Simulation summary

Crystal & Symmetry & Theory & CBM effective mass [m_e] \\
\hline
In2TiBr2I4 & C2/m & HSE & 1.37 \\